Computed values

| Crystal | Space group | Case | Method | Remark | Result | observed |
|---|---|---|---|---|---|---|
| SbTeSe3 | P21/m | - | PET-OMat-S (machine-learned potential) | doubtful: it relaxed to a cell whose proportions differ from the given one's by over 8% | lowest optical-branch frequency at the BZ center (negative for an imaginary mode) -39.19 1/cm | - |
| CdLaPS | #166 | - | PET-MAD-S 1.6 (machine-learned potential) | - | lowest optical-branch frequency at the BZ center (negative for an imaginary mode) 52.72 1/cm | - |
| K₄NiP₂ | #166 | - | PET-OMat-S (machine-learned potential) | not the ground state | lowest optical-branch frequency at the BZ center (negative for an imaginary mode) 59.42 1/cm | - |
| As₂B₅NSb₂ | #160 | - | MACE-MPA-0 (machine-learned potential) | - | lowest optical-branch frequency at the BZ center (negative for an imaginary mode) -315.5 1/cm | - |
| cubic O₃SrTi | - | - | r²SCAN | - | lowest optical-branch frequency at the BZ center (negative for an imaginary mode) -84.97 1/cm; one-third of the trace of the high-frequency dielectric tensor 5.639; long-wavelength refractive index n∞ averaged over polarisation directions 2.375; extraordinary minus ordinary refractive index 0.000 | electronic permittivity 5.2 (perovskite), refractive index 2.417 (at 580 nm); O3SrTi (phase not stated): size of the birefringence 0.001 (single crystal, 99% 18O-substituted, ferroelectric, approximate low-temperature maximum, zero field, rotating analyzer) |
| Nb₂Ru₆Ta₃Ti | #99 | - | SevenNet-l3i5 (machine-learned potential) | - | lowest optical-branch frequency at the BZ center (negative for an imaginary mode) -58.67 1/cm | - |
| Zn2Pb2SSe2Te | Amm2 | - | MACE-MPA-0 (machine-learned potential) | - | lowest optical-branch frequency at the BZ center (negative for an imaginary mode) 15.77 1/cm | - |
| CdCu₂Sb₂Sr | #164 | - | PET-MAD-S 1.6 (machine-learned potential) | - | lowest optical-branch frequency at the BZ center (negative for an imaginary mode) 45.79 1/cm | - |
| Ba₂O₆SbTl | #148 | - | LDA | - | lowest optical-branch frequency at the BZ center (negative for an imaginary mode) 35.67 1/cm | - |
| Fe₅NiSi₂ | #115 | - | SevenNet-l3i5 (machine-learned potential) | - | lowest optical-branch frequency at the BZ center (negative for an imaginary mode) 69.06 1/cm | - |
| ordered MgS₀.₅Se₀.₂₅Te₀.₂₅ | #156 | (0001) in-plane biaxial strain of +1% | GGA-PBEsol | - | lowest optical-branch frequency at the BZ center (negative for an imaginary mode) 36.19 1/cm; one-third of the trace of the high-frequency dielectric tensor 4.779; long-wavelength refractive index n∞ averaged over polarisation directions 2.186 | - |
| LaO₆Pb₂Ta | #148 | - | SevenNet-l3i5 (machine-learned potential) | - | lowest optical-branch frequency at the BZ center (negative for an imaginary mode) 41.14 1/cm | - |
| FeP₂Ru | #11 | - | PET-OMat-S (machine-learned potential) | - | lowest optical-branch frequency at the BZ center (negative for an imaginary mode) 128.1 1/cm | - |
| C8H8Br4 | P21/c | at 1 GPa | rVV10 | - | lowest optical-branch frequency at the BZ center (negative for an imaginary mode) 33.41 1/cm | - |
| CdIn₅La | #123 | - | SevenNet-0 (machine-learned potential) | - | lowest optical-branch frequency at the BZ center (negative for an imaginary mode) 11.74 1/cm | - |
| CoGa₅Pd₄ | #123 | - | MACE-MPA-0 (machine-learned potential) | - | lowest optical-branch frequency at the BZ center (negative for an imaginary mode) 36.05 1/cm | - |
| BCo₃Sn | #221 | - | MACE-MPA-0 (machine-learned potential) | - | lowest optical-branch frequency at the BZ center (negative for an imaginary mode) 130.4 1/cm | - |
| Ag2Sb2MnSe6 | C2/m | - | MACE-MPA-0 (machine-learned potential) | - | lowest optical-branch frequency at the BZ center (negative for an imaginary mode) 38.82 1/cm | - |
| MgPbSeTe | #31 | - | GGA-PBEsol | - | lowest optical-branch frequency at the BZ center (negative for an imaginary mode) 26.43 1/cm | - |
| Be₂Hf | #191 | uniaxially strained by +2.25% along [11-20], zero transverse strain | r²SCAN | - | lowest optical-branch frequency at the BZ center (negative for an imaginary mode) 365.4 1/cm | - |
| BaCaSn2O6 | Amm2 | - | SevenNet-l3i5 (machine-learned potential) | - | lowest optical-branch frequency at the BZ center (negative for an imaginary mode) -93.57 1/cm | - |
| CuF₆Rb | #148 | - | LDA | - | lowest optical-branch frequency at the BZ center (negative for an imaginary mode) 100.6 1/cm | - |
| CaMoN₂ | #59 | - | PET-OMat-S (machine-learned potential) | - | lowest optical-branch frequency at the BZ center (negative for an imaginary mode) 109.8 1/cm | - |
| HfTiCSi | R3m | - | SevenNet-l3i5 (machine-learned potential) | - | lowest optical-branch frequency at the BZ center (negative for an imaginary mode) 157.9 1/cm | - |